First-principles data

Ta [Im-3m], biaxial ε∥ = +1.5%, (001) plane
functional: DFT (PBE)
N(E) within ~0.2 eV of EF: 1.333 states/eV per atom
mean Fermi velocity ⟨vF⟩: 5.957 10⁵ m/s

Ba10InAl10Sb [Pmm2]
functional: DFT (PBEsol)
ΔHf: -0.4 eV per atom

CuBiTe2 [R3m], pressure: 4 GPa
functional: DFT-LDA
N(E) within ~0.2 eV of EF: 0.534 states/eV per atom
mean Fermi velocity ⟨vF⟩: 6.630 10⁵ m/s

rhombohedral perovskite BiAlO3, biaxial ε∥ = -2%, (0001) plane
functional: CHGNet 0.3.0+D3(BJ) (machine-learned potential)
mean atomic volume: 11 Å^3/atom

ordered Ca0.5Sr0.5ZrO3 [P4/mmm], pressure: 10 GPa
functional: rigid-ion Morse (force field)
mean atomic volume: 14 Å^3/atom

BaHgF4 [R-3m]
functional: GLLB-SC
remark: doubtful
harmonic average of the effective mass of holes over crystal directions: 3.201 mₑ

ordered In0.75Ga0.25H3 [R-3m]
functional: r2SCAN meta-GGA
mean atomic volume: 16 Å^3/atom

cubic HfO2
functional: DFT (PBEsol)
theoretical bandgap: 3.6 eV
measured: HfO2 (phase not stated): band gap = 6.0 eV (gate oxide)

ordered H2Mg0.5Zn0.5O2 [C2/m]
functional: PBE+D3(BJ)
average electron effective mass: 0.38 mₑ

ordered In0.125Ga0.875Se0.5S0.5 [Cm], uniaxially strained by -1% along [010]
functional: PET-OMAD-S+D3(BJ) (machine-learned potential)
E_strained − E_unstrained: 0.627 meV per atom
applied uniaxial stress (σ > 0 for tension): -0.935 GPa

SnZnGe2N4 [Cm]
functional: PET-MAD-S 1.6 (machine-learned potential)
ΔHf: 0.1 eV per atom

Cr4AlSnC2 [P-6m2], +2.4% (0001) biaxial strain, out-of-plane dimension fixed
functional: DFT (PBE)
magnetic moment per atom: 0.5 μ_B/atom

SiGe3 [P-4m2], +2.4% biaxial strain in the (001) plane
functional: DFT (PBEsol)
wavenumber of the lowest-lying optical phonon at the Brillouin zone centre (negative if imaginary): 83.01 cm⁻¹

TlInAsBr [Fmmm], +2% biaxial strain in the (100) plane
functional: DFT (PBEsol)
longest As–neighbour distance in the first coordination sphere: 2.646 Å
strain along the (100) plane normal: -1.182 %

ordered W0.25Mo0.75 [P2/m], uniaxially strained by +3% along [100]
functional: PET-OMat-S (machine-learned potential)
E_strained − E_unstrained: 11.07 meV per atom
applied uniaxial stress (σ > 0 for tension): 7.200 GPa

Ba2SrTi3O9 [P4mm], +0.8% biaxial strain in the (001) plane
functional: DFT-LDA
E_strained − E_unstrained: 1.569 meV per atom
avg. in-plane stress (+ = tension): 2.867 GPa